Computed values

Hg2Mn2S3Te in Pm, same cell size and shape as Pb2Mn2S3Te | HSEsol | calculated band gap 0.72 eV
In4AlN2Sb3 in R3m | MS1 | density of states within about 0.2 eV of the Fermi level 0.220 states/eV per atom
Ba2YO3F in P4/nmm | SOGGA | volume 18.0 Å³/atom
Ti4NiZn in P4/mmm | r²SCAN+rVV10 | volume 15.1 Å³/atom
AgInSe2 in R-3m, under uniaxial strain of -0.75% in the [1-100] direction | PBEsol | density of states within about 0.2 eV of the Fermi level 0.375 states/eV per atom | mean Fermi velocity 4.675 10⁵ m/s | energy relative to the unstrained cell 0.261 meV/atom | uniaxial stress, positive in tension -0.523 GPa
Rb6Cl2I3Br in C2 | r2SCAN | density 3.268 g/cm³ | mean distance to the nearest neighbour 3.426 Å | lattice constant a 8.680 Å | lattice constant b 15.02 Å | lattice constant c 8.672 Å | β of the conventional cell 110.2 °
Sn2HgO2Cl2 in C2/m | r²SCAN+rVV10 | density 6.039 g/cm³ | mean distance to the nearest neighbour 2.357 Å | lattice constant a 11.91 Å | lattice constant b 3.764 Å | lattice constant c 8.327 Å | β of the conventional cell 127.2 °
antifluorite Sr2Si, +1.6% biaxial (001) strain at constant perpendicular cell length | r2SCAN | energy relative to the unstrained cell 4.393 meV/atom | mean in-plane stress, positive in tension 1.235 GPa